First-principles data

We ran RPBE on rescaled r2SCAN geometries on a freestanding 1.03-nm-thick (100)-oriented thin film of tetragonal ditantalum silicide (space group I4/mcm, #140) (10 atomic layers, both faces Si-terminated) (remark: not checked against measurements) and found that its formation energy per atom relative to the bulk compound at 0 K (chemical potential of excess atoms taken from silicon in the diamond structure) is 0.380 eV per atom and its nominal-area surface energy γ (0 K, excess atoms at the chemical potential of bulk Si in the diamond structure) is 1.91 J/m2. We ran DFT-HSE06 on N substituting for O together with added H near the amorphous SiO₂/amorphous InGaZnO₄ interface (structural model 2) (3.5 Å into the amorphous InGaZnO4 from interface 2) (remark: one site in one model; the passivant doesn't stay bonded at the defect; its depth differs with its charge) and found that its total spin moment in charge state +3 is 1 μ_B and its maximum on-site spin moment from Hirshfeld partitioning, on N, charge state +3 is 0.61 μ_B. We ran r2SCAN+rVV10 on a free-standing (100) film of 6 cation layers cut from polar orthorhombic (Pca21) ZrO2 (polar axis c, 1×2 cell, bare, doped with 1 Hf for Zr per 51 Å² cell, dopants in the outermost cation layer) (remark: this method missed its lab check; the doped film is only metastable; the doped film is only metastable with the dopants in the middle) and found that its segregation energy from the film's middle (negative if favorable) is 0.087 eV per Hf. When the bond scission of adsorbed CHC(O)O that gives CHCO* and O* on iridium (100) is calculated with harmonic transition-state theory on rev-vdW-DF2 (remark: this method missed its lab check on barriers; no saddle was found on the path), the decadic logarithm of the forward rate coefficient in s⁻¹ at 200 °C is 8.6, the decadic logarithm of the forward rate coefficient in s⁻¹ at 300 °C is 9.7, the decadic logarithm of the forward rate coefficient in s⁻¹ at 400 °C is 10.5 and the log10(k_rev/s⁻¹) at 300 °C, per site at unit coverages is 9.3. When the first transition state in the aqueous cleavage of the Si-Ge bond of Si(GeH3)(OH)2-GeH3 (a cluster model of SiGe) by HF with HCl (3 further explicit waters, etchant at 1 mol/L, its parts already together, associative path; at this point: Si-F forms and H transfer) is calculated with B3LYP-D4/C-PCM, the imaginary frequency magnitude is 196 cm⁻¹. We ran harmonic transition-state theory on rev-vdW-DF2 on loss of one I atom from adsorbed SiF₃I to the surface, forming SiF₃* and I*, on Si-terminated Mo₅Si₃(110) (remark: this method missed its lab check on barriers) and found that its decadic logarithm of the forward rate coefficient in s⁻¹ at 200 °C is 11.0, its decadic logarithm of the forward rate coefficient in s⁻¹ at 300 °C is 11.3, its decadic logarithm of the forward rate coefficient in s⁻¹ at 400 °C is 11.4, its log10(k_rev/s⁻¹) at 300 °C, per site at unit coverages is -4.4 and its log10 of the fraction of gas-phase collisions with the surface that lead to reaction at 300 °C is -1.9. We ran r2SCAN+rVV10//rev-vdW-DF2 on the reaction Ru(C2H5)Cp(CO)2* + H* → RuCp(CO)2* + C2H6* on Ru(10-11) (remark: the same calculation in rev-vdW-DF2 missed its lab check; the barrier may be far too high, as the path may not begin at the reactant's lowest pose) and found that its energy barrier measured from the isolated adsorbed reactants is 1.87 eV. We ran PBEsol ΔSCF on HSE06 geometries on an O atom (bonded to 1 Ga at 1.84 Å and 2 In at 2.12 to 2.17 Å; 5.5 Å from the defect's centre; 3.4 Å into the amorphous InGaZnO4 from the other interface) at an O vacancy (charge 0; 6.5 Å into the amorphous InGaZnO4 from the interface) in a stack of amorphous HfO2 on amorphous InGaZnO4 (remark: atoms' shifts narrowly missed their lab check; one small model of the interface) and found that its O 1s binding energy shift with respect to the same atom without the defect is -0.08 eV, its O 1s binding-energy shift excluding final-state screening, vs. the same atom with no defect is -0.05 eV and its final-state contribution to the O 1s core-level shift relative to the same atom without the defect is -0.03 eV. We ran DFT-r2SCAN on an O atom (bonded to 2 In and 2 Zn; 3.79 Å from the defect) at an O vacancy (charge 0; the missing O was bonded to 3 In and 1 Zn; nearest metals Zn at 1.8 Å, In at 1.8 Å, In at 2.5 Å, In at 2.7 Å and Zn at 3.8 Å) in a-InZnO (In:Zn = 2:1) (remark: such values missed their lab check; a learned potential made the glass) and found that its nuclear quadrupole coupling constant C_Q of ¹⁷O is -3.35 MHz and its EFG asymmetry parameter η is 0.13. When interstitial potassium near the interface between Si₄O₅N₂ and Si(001) (0.3 Å into the Si from interface 2, bonded to 1 H + 2 N + 6 O at charge +1, bonded to 1 H + 2 N + 2 O + 2 Si at charge -1) is calculated with HISS (remark: one site in one model; includes a wider rearrangement of the stack; its depth differs with its charge; the same calculation in HSE06 missed its lab check), the disproportionation energy U_eff for 2 D^q → D^(q+1) + D^(q−1), q = 0 is -2.16 eV. When Fe on Ti's site in rutile TiO2 (space group P42/mnm) (charge -1, spin 5/2, about D2h symmetry, nucleus: Ti with 6 O at 1.92 to 2.00 Å, 2.96 Å from the atom with the most spin, mean of 2 alike) is calculated with DFT-HSE06, the Voronoi spin population of the atom is -0.001 electrons, the integrated s spin density inside the atomic PAW sphere is 0.001 electrons and the d-orbital spin population in the atom's PAW sphere is -0.002 electrons. We ran r2SCAN+rVV10 on (111)-oriented polar orthorhombic HfO₂ (space group Pca2_1) between short-circuited (0001)-oriented ruthenium electrodes (6 cation planes thick, hcp Ru strained to fit the film, abrupt single-domain model, polarization counted from cubic fluorite, with 1/2 F added for each outermost cation at its top interface, polarized toward the top interface, at the interface that the polarization points toward) (remark: not checked against measurements) and found that its furthest extent of the film's oxygen beyond its last cation layer towards the electrode is 0.96 Å.